Computed values

Calculations on the band of the bend of OH bonded to Si (the 2nd highest in wavenumber of 3 such; 2 modes per cell) at the reacting site after the step Si-O-H* + HfCl4 → Si-O-HfCl3* + HCl (earlier: SiCl4 binds at O-H and loses Cl as HCl, then H2O replaces the grafted group's Cl with OH, releasing HCl (three times)) on α-cristobalite SiO2(101) surface with 4.9 single silanol groups per nm² (1.6 nm² cell) with DFT (PBEsol) (remark: not checked against measurements; the product may have lower forms) yield a surface-normal component of the infrared intensity per cell of 55 km/mol.